Simulation summary

At the PBEsol level, Ta6AgAu3 (Amm2) (remark: doubtful: it relaxed to a cell whose proportions differ from the given one's by over 8%) shows an average DOS within approximately ±0.4 eV of the Fermi level of 0.588 states/eV per atom, a Hill shear modulus of 75.15 GPa, a VRH Young's modulus of 201.3 GPa, a frequency of the highest optical mode at Γ in the computed cell of 182.8 cm-1, a mixing enthalpy with respect to I4/mmm Ta3Ag2 and I4/mmm Ta3Au2 of -4.518 meV atom⁻¹ and a Hill-averaged Poisson ratio of 0.339.
According to BEEF-vdW, a neutral rhodium vacancy (V_Rh) in Ge2MgRh2Sr (P4mm) (24-atom supercell) has an average DOS within approximately ±0.4 eV of the Fermi level of 0.451 states/eV per atom.
According to r²SCAN, tantalum substituting for titanium (Ta_Ti) in Fe2O5Ti (C2/c) (1 out of 4) has a substitution energy E_sub of 0.58 eV.
According to PET-OMat-S (machine-learned potential), hafnium substituting for niobium (Hf_Nb) (next to 8 Nb) in Nb3Ru (Fm-3m) (1 out of 24) has a substitution energy E_sub of 0.48 eV.
At the TASK level, InMg2Ti3 (Amm2) shows an average DOS within approximately ±0.4 eV of the Fermi level of 0.828 states/eV per atom.
According to r²SCAN, the (100) face of Ca2Zn3 (P4/mbm) (film 10.6 angstroms in thickness) has a mean NN distance of 2.783 Å, a slab thickness d between the centres of the outermost atoms of 9.810 Å and a shortest interatomic distance d_min of 2.555 Å.
At the PBEsol level, the (110) face of NTiW (I4_1md) (film 8.9 angstroms in thickness) shows a WF of 3.63 eV.
At the PBEsol level, zinc substituting for germanium (Zn_Ge) (9-fold site) in BaGe4Pd6 (P-6m2) (1 out of 12) shows an average DOS within approximately ±0.4 eV of the Fermi level of 0.412 states/eV per atom.
According to SevenNet-0 (machine-learned potential), Al4CoGe2Y2 (I4/mmm) has a formation energy per atom of -0.68 eV per atom.
According to optB88-vdW, silver substituting for platinum (Ag_Pt) in filled skutterudite Ge12Pt4Th (1 out of 8) (remark: doubtful: it includes the strain energy of another functional's geometry) has a substitution energy E_sub of 1.85 eV.
According to MACE-MPA-0 (machine-learned potential), the (010) face of Hf2S3 (C2/m) (film 15.9 angstroms in thickness) has a surface energy γ of 0.53 J/m².
According to HISS, the (11-20) face of Co3Fe2Pd3 (P3m1) (film 4.0 angstroms in thickness) has a calculated energy band gap of 0.00 eV.
According to HSE06, the (100) face of Ca2Cu3O5 (Cmmm) (film 7.7 angstroms in thickness) has a WF of 4.84 eV.
At the PBEsol level, hafnium substituting for zirconium (Hf_Zr) in Pt5SbZr (P4/mmm) (1 out of 4) shows an average DOS within approximately ±0.4 eV of the Fermi level of 0.440 states/eV per atom.
According to revTPSS, Cr2O8Rb2Sr (R-3m) (remark: doubtful: it includes the strain energy of another functional's geometry) has a formation energy per atom of -2.06 eV per atom.
According to vdW-DF-cx, the (10-10) face of AgAl3Ge2Y3 (P-62m) (film 18.1 angstroms in thickness) has a WF of 2.51 eV.
At the PBEsol level, a neutral Ti-on-Ge antisite in Ti3Mo3Ge2Si (P31m) (27-atom cell) shows an average DOS within approximately ±0.4 eV of the Fermi level of 0.774 states/eV per atom.
According to r²SCAN, molybdenum substituting for niobium (Mo_Nb) (site 3 of 7) in Al4C4Nb7Ti (P3m1) (with 14.3% molybdenum) has a lattice constant a of 3.088 Å, a c-axis length of 27.69 Å, a ⟨d_NN⟩ (dopant site, 3-fold coordination) of 2.116 Å and a change in average atomic volume of -1.203 %.
According to PBEsol+D3(BJ), the (010) surface of CsGaCl3 (P-1) (6.6 Å film) (remark: doubtful: it includes the strain energy of another functional's geometry) has a surface energy γ of 0.19 J/m².
At the HSE06 level, a neutral bromine vacancy (V_Br) (2-fold site) in Br4CaTl2 (P-1) (35-atom simulation cell, with respect to the elemental phases) (remark: doubtful: it includes the strain energy of another functional's geometry) shows a defect formation energy of 3.63 eV.
According to N12, MgCu2O4 (I41/amd) has a calculated largest gap near E_F of 0.478 eV and a calculated gap between the highest occupied and lowest unoccupied levels of 0.478 eV.
According to HSE06, the (11-20) face of CuNbSe2 (P6_3mc) (film 3.5 angstroms in thickness) (remark: doubtful) has a calculated energy band gap of 0.33 eV.
At the r²SCAN level, a neutral F interstitial in In2Ga2PAs3 (Pm) (32-atom cell, from the pure elements) shows a defect formation energy of -2.12 eV.
At the optB86b-vdW level, the (11-20) face of ilmenite-type CaO3Sn (film 11.0 angstroms in thickness) shows a conduction band minimum below the vacuum level of 4.03 eV.